| Crystal | Case | Method | Remark | ΔE_bulk of the parent phase relative to the m-phase (P21/c) [meV per cation] |
|---|---|---|---|---|
| polar o-HfO₂ (101) (bulk Pmn2_1, free-standing slab, 2 cation layers) | bare slab, face polarity assigned from the unrelaxed cut, indices in the 3.4 × 5.1 × 3.8 Å basis | PBEsol on r²SCAN+rVV10 geometries | not checked against measurements | 115.1 |
| substrate-free Hf₀.₅Zr₀.₅O₂ film 8 cation layers thick, cut parallel to the (100) plane of the tetragonal P42/nmc crystal | orientation referred to a 3.6 Å × 3.6 Å × 5.2 Å cell, cation planes alternately Hf and Zr, 2 surface O per 37 Å² on each face replaced with 2 F apiece | PBEsol on r²SCAN+rVV10 geometries | not checked against measurements | 106.7 |